DFT results

At the LDA level, Hf2GeSiO8 (I-4) (remark: doubtful) shows a hole effective mass (harmonic mean over directions) of 1.443 m_e.